DFT results

Boltzmann equation in r2SCAN gives Al₂WO₆ in #162 a relative coherence contribution to the lattice thermal conductivity at 300 K (BTE, r2SCAN) of 1.58 %, a lattice thermal conductivity anisotropy ratio κ_max/κ_min at 300 K (BTE, r2SCAN) of 1.21, a lattice contribution to the thermal conductivity along the least conducting axis at 300 K, calculated by solving the BTE with the r²SCAN functional of 21.39 W/m·K, a mean relative phonon linewidth at 300 K (BTE, r2SCAN) of 0.84 %, an average lattice thermal conductivity at 300 K from the Boltzmann transport equation with r2SCAN of 22.86 W/m·K and a direction-averaged κL (r2SCAN, 300 K, 20 nm grains) of 7.7 W/m·K.

Boltzmann equation in r2SCAN predicts that GeRe2O6 in Pbcn has a relative coherence contribution to the lattice thermal conductivity at 300 K (BTE, r2SCAN) of 1.00 % and a mean relative phonon linewidth at 300 K (BTE, r2SCAN) of 0.60 %.

Boltzmann equation in r2SCAN gives MgBeMn₂Ga₄Mo₃O₁₆ in #156 a relative coherence contribution to the lattice thermal conductivity at 300 K (BTE, r2SCAN) of 4.76 % and a mean relative phonon linewidth at 300 K (BTE, r2SCAN) of 1.54 %.

Boltzmann equation in r2SCAN gives lithium beryllium silicate (Li₂BeSiO₄) in #14 a relative coherence contribution to the lattice thermal conductivity at 300 K (BTE, r2SCAN) of 6.25 %, a lattice thermal conductivity anisotropy ratio κ_max/κ_min at 300 K (BTE, r2SCAN) of 1.11, a lattice contribution to the thermal conductivity along the least conducting axis at 300 K, calculated by solving the BTE with the r²SCAN functional of 12.41 W/m·K, a mean relative phonon linewidth at 300 K (BTE, r2SCAN) of 1.86 % and an isotropic average of the lattice thermal conductivity at 300 K at the r2SCAN level of 13.0 W/m·K.